Computed values

| crystal | symmetry | system | functional | remark | result |
|---|---|---|---|---|---|
| TeAs2 | #164 | at 0.5 GPa | r²SCAN+D4 | - | volume 24.6 Å³ per atom |
| Zn2Hg3SeTe4 | #71 | - | PET-OMat-S (machine-learned potential) | without LO-TO splitting | highest zone-center phonon 122 cm⁻¹ |
| PtNb2Se6 | C2/m | at 1 GPa | HLE17 | - | density of states within about 0.2 eV of the Fermi level 0.167 states/eV per atom |
| MnPt4Fe5 | P4/m | - | SevenNet-0 (machine-learned potential) | - | volume 12.6 Å³ per atom |
| LiSeAsS | #8 | +1% biaxial strain in the (100) plane | GAM | - | volume 23.5 Å³ per atom |
| Ba2Sr2TiGeS8 | #6 | on the lattice of Ba2Sr2PbGeS8 | ωB97X | - | theoretical smallest direct gap 8.018 eV |
| CO2 | Pa-3 | at 4 GPa | HLE17 | doubtful | electron effective mass 5.90 electron masses |
| n-decane (C10H22) | - | at 1.5 GPa | HSE06+D3 | - | electron effective mass 0.80 electron masses |